DFT results

crystal, space group, system, theory, energy difference ΔE with respect to the unstrained lattice [meV atom⁻¹], mean biaxial stress (tension positive) [GPa]
ScAuGe, "P6_3mc, hexagonal", -1% biaxial strain in the (0001) plane, PBEsol, 3.217, -2.870
zinc-blende cadmium(II) telluride, "F-43m, cubic", "+2% biaxial strain in the (001) plane, other dimensions held", Stillinger-Weber (force field), 5.355, 1.203